Computed values

[HSE06+D3] tetragonal InZn2AgTe4 (space group #121): net magnetic moment μ = 0.00 μ_B/atom
[r2SCAN] MnNb2O6 (space group P21/c): crystallographic density Dx = 5.30 g/cm^3, formation energy with respect to competing phases = 65 meV/atom, E_coh = 6.37 eV/atom; vs experimental value: MnNb2O6 (columbite, Pbcn): density = 5.316 g/cm³ (X-ray density)
[r2SCAN] orthorhombic Cu2Ti2GeSi (space group #31): crystallographic density Dx = 6.40 g/cm^3, formation energy with respect to competing phases = 11 meV/atom, E_coh = 4.80 eV/atom, D(EF) = 0.57 per eV per atom
[r2SCAN] Ba3Sr4Ge13 (space group P21/m): bulk modulus B0 = 45 GPa
[r2SCAN] tetragonal Mg15AgO16 (space group #139) (remark: the magnetic order is undecided): net magnetic moment μ = 0.03 μ_B/atom
[r2SCAN] orthorhombic CoLi5N3 (space group #20): maximum magnetic moment on an individual atom = 2.50 Bohr magnetons, saturation magnetic polarisation Js = 0.00 T, energy advantage of parallel spin alignment over the best alternative arrangement = -292 meV per magnetic atom
[PBE0] trigonal MgBe2P2O8 (space group #147): calculated smallest direct gap = 8.97 eV, crystallographic density Dx = 2.99 g/cm^3
[r2SCANh] monoclinic Ti5PdSi12O36 (space group #5): average volume per atom = 11.5 Å^3/atom